DFT results

With r²SCAN+rVV10, we obtain for F6 Lu1 Rb3 (I4/mmm) an average volume per atom of 22.1 Å^3/atom.
With r²SCAN+rVV10, we obtain for Ag2 Te4 Th1 Tl2 (C2/m) an average volume per atom of 31.5 Å^3/atom.
Calculations on Rb2BaNb2O7 (C2/m) with r2SCAN yield an average volume per atom of 15.5 Å^3/atom.
With r²SCAN+D4, we obtain for Hf1 S4 Se2 Ti2 (Cm) an average volume per atom of 21.7 Å^3/atom.